Simulation summary

MgCu4Si2 (space group R-3m) by DFT (r2SCAN) -> λ at the reflectance dip 740 nm, reflectance R(λ_dip) 42 %
La6In5Ga (space group Cmmm) by DFT (r2SCAN) -> λ at the reflectance dip 650 nm, reflectance R(λ_dip) 57 %